Simulation summary

monoclinic zirconium oxide, N in an interstitial position, charge +2, spin 1/2, about C1 symmetry, nucleus: O with 1 N at 1.35 Å and 3 Zr at 2.24 to 2.46 Å, 1.35 Å from the atom with the most spin | PBEsol on HSE06 geometries | ¹⁷O hyperfine coupling (Axx + Ayy + Azz)/3 -7.35 MHz | anisotropic ¹⁷O hyperfine coupling constant b (A∥ = a + 2b) -26.5 MHz | eQV_zz/h at the ¹⁷O nucleus -10.6 MHz | Voronoi spin population of the atom 0.151 electrons